{"compound": "Na2TlNbO4(100) surface", "space_group": "I-42m", "system": "14.7 Å slab", "method": "vdW-DF3-opt1", "VBM depth below vacuum [eV]": 6.35}